Simulation summary

| Formula | Space group | Method | E_form [eV atom⁻¹] |
|---|---|---|---|
| TaV2C3 | P-6m2 | SevenNet-l3i5 (machine-learned potential) | -0.30 |